Calculations on monoclinic ScAgGa intermetallic (space group #12) with DFT (r2SCAN) yield a V_zz(Sc) of -1.16 ×10²¹ V/m², a (V_xx − V_yy)/V_zz at the Sc site of 0.53, a Sc quadrupolar coupling constant C_Q (absolute value) of 6.18 MHz, a highest zero-field quadrupole resonance frequency of the Sc nuclei of 1.29 MHz, a V_zz(Ag) of 6.94 ×10²¹ V/m² and a (V_xx − V_yy)/V_zz at the Ag site of 0.34. Calculations on orthorhombic Sr3C3H2 (space group #63) with DFT (r2SCAN) yield a VB1–VB2 splitting of 0.00 eV. Calculations on tetragonal calcium gold aluminum silicide (CaAu2Al4Si) (space group #129) with DFT (r2SCAN) yield an elastic tensor component C11 of 143 GPa, an elastic tensor component C12 of 72.7 GPa, an elastic tensor component C13 of 77.9 GPa, an elastic tensor component C33 of 163 GPa, an elastic tensor component C44 of 54.8 GPa and an elastic tensor component C66 of 73.0 GPa. With DFT (r2SCAN), we obtain for Ba2Cu2O5 (space group Pna21) a bulk modulus B of 45 GPa. With r2SCAN+rVV10, we obtain for cubic barium indium oxide (Ba12In3O4) (space group #204) a V_zz(Ba) of -13.9 ×10²¹ V/m², a (V_xx − V_yy)/V_zz at the Ba site of 0.66, a Ba quadrupolar coupling constant C_Q (absolute value) of 79.5 MHz, a highest zero-field quadrupole resonance frequency of the Ba nuclei of 42.6 MHz, a V_zz(In) of 2.65 ×10²¹ V/m² and a (V_xx − V_yy)/V_zz at the In site of 0.60. With DFT (r2SCAN), we obtain for tetragonal strontium niobium oxide (SrNb4O6) (space group #123) an ε_2^inter(0.5 eV) of 13, an ε_2^inter(0.75 eV) of 19, an ε_2^inter(1 eV) of 17, an ε_2^inter(1.25 eV) of 19, an ε_2^inter(1.5 eV) of 13 and an ε_2^inter(2 eV) of 13. Calculations on Sr8CuAu2 (space group C2/m) with DFT (r2SCAN) yield a ΔE_f of -0.29 eV per atom. With DFT (r2SCAN), we obtain for orthorhombic RbVO2(SO4) (space group #19) a ΔE_f of -2.09 eV per atom.